According to r²SCAN+rVV10, the reaction RuCp2 → Ru(C5H5)* + C5H5* (RuCp2 = bis(cyclopentadienyl)ruthenium) on NiSi(010) without adsorbates, in the Pnma convention that takes b as the shortest axis (1.13 nm² cell) (remark: not checked against measurements; the path was followed in a higher electronic state; the slab has a lower form) has a reaction energy (from the separated reactants to the adsorbed products, with the surface annealed) of -2.76 eV.